First-principles data

Within r²SCAN, Zr4Ti4Cu3Ag (space group I4mm) (remark: doubtful: the cell and its end members may not have kept one structure) is found to have a ΔH_mix relative to ZrTiAg (P4/nmm) and ZrTiCu (P4/nmm) of 11.19 meV per atom.